r2SCAN meta-GGA run on Sr9Pb3Ir8O36 (space group R3) finished: computed E_g = 0.8 eV
r2SCAN meta-GGA run on ordered Ta0.5Nb0.5N (space group P-6m2), (20-21) face finished: surface energy per unit area = 2.5 J m-2
r2SCAN meta-GGA run on Li2Ir (space group P-3m1) finished: modulus of rigidity = 26 GPa, Young modulus = 70 GPa
HSE06 hybrid DFT run on CsNbN2 (space group I-42d) finished: magnetic moment = 0.0 μB per atom
r2SCAN meta-GGA run on SrRu2O6 (space group P-31m) finished: V/N = 14 Å^3/atom
r2SCAN meta-GGA run on Ti3Co4Ga (space group R-3m), (01-15) surface finished: surface energy per unit area = 2.6 J m-2
r2SCAN meta-GGA run on SiC (space group Pnnm) finished: magnetic moment = 0.0 μB per atom
a learned potential, on a structure that the potential relaxed and DFT didn't run on AuW2N3 (space group P-6m2) finished: mean atomic volume of the structure optimised with a machine-learned potential and not with DFT = 11.18 Å^3/atom, MLIP formation energy (MLIP-relaxed structure, no DFT relaxation) = -0.204 eV atom⁻¹, ΔE_MLIP vs. competing phases (MLIP-relaxed, not DFT-relaxed) = 109 meV atom⁻¹
r2SCAN+rVV10 run on SiTe2 (space group R3) finished: V/N = 37 Å^3/atom
r2SCAN meta-GGA run on UCu5 (space group F-43m) finished: density = 10.68 g/cm3, signed distance to the hull of all other phases (positive above) = 22 meV atom⁻¹, E_coh = 4.13 eV atom⁻¹, DOS at the Fermi level = 0.63 per eV per atom [experimental value: density 10.6 g/cm³]
r2SCAN meta-GGA run on TcRu3O (space group P-3m1) finished: density = 10.69 g/cm3, signed distance to the hull of all other phases (positive above) = 51 meV atom⁻¹, E_coh = 6.08 eV atom⁻¹, DOS at the Fermi level = 0.53 per eV per atom
r2SCAN meta-GGA run on Bi3Ir3O11 (space group Pn-3) finished: density = 11.03 g/cm3, signed distance to the hull of all other phases (positive above) = -9 meV atom⁻¹, E_coh = 4.60 eV atom⁻¹, DOS at the Fermi level = 0.20 per eV per atom
r2SCAN meta-GGA run on BiV3O9 (space group C2/m) finished: E_form = -2.3 eV atom⁻¹
r2SCAN, against HSE06's band edges run on Be32NiTe32 (space group R3m), H at an interstitial site (H_i) finished: donor energy level below the bottom of the conduction band = 1.22 eV, acceptor level position above E_v = 0.87 eV, trap depth of the deepest defect level, relative to the nearest band edge = 0.87 eV, formation energy of H_i⁺ at the VBM = 1.03 eV
RPBE run on Hf2ZrSi2Se (space group Pmmn), (001) face, slab: large (remark: relaxed again to a volume 9% larger than its try's) finished: O adsorption energy (RPBE) = 0.26 eV
r2SCAN meta-GGA run on K2ZnZrSeS3 (space group Cm) finished: modulus of rigidity = 24 GPa, Young modulus = 60 GPa
r2SCAN meta-GGA run on GaCrMo2O8 (space group Immm) finished: modulus of rigidity = 123 GPa, Young modulus = 315 GPa
r2SCAN meta-GGA run on Ti4BeGe5Sb2 (space group Amm2) finished: modulus of rigidity = 83 GPa, Young modulus = 201 GPa
r2SCANh run on Ge6Si6PoS23 (space group P1) finished: computed E_g = 2.4 eV
r2SCAN meta-GGA run on Ho3CuGeS7 (space group P63), (20-21) surface finished: surface energy per unit area = 0.8 J m-2
r2SCAN+rVV10 run on SrNb2Se4 (space group Pbcn) finished: modulus of rigidity = 31 GPa, Young modulus = 82 GPa
r2SCAN meta-GGA run on HfTaC2 (space group R-3m), (10-14) face finished: surface energy per unit area = 1.8 J m-2
optB86b-vdW run on YCu2ScO4 (space group R-3m) finished: V/N = 14 Å^3/atom
r2SCAN+rVV10 run on TlV3O8 (space group P2/c) finished: magnetic moment = 0.0 μB per atom